Calculated properties

crystal	case	method	remark	W 4f7/2 binding energy (referenced to the Fermi level, calibrated to one measured line) [eV]	XPS chemical shift of W 4f7/2 from the substrate component [eV]
clean (110) surface of tungsten	surface W atom (bonded to 10 W, and to F of the adsorbate; 0.1 Å above the adsorbate-free surface's top heavy atom; one of 3 alike) beside intact adsorbed SiF4, 0.88 nm⁻² coverage	RPBE ΔSCF on r2SCAN+rVV10 geometries	its lab check passed, but had no case like this; partly dissociated, with a bond stretched by over 18%; at best metastable, as a reacted form is lower	31.51	0.12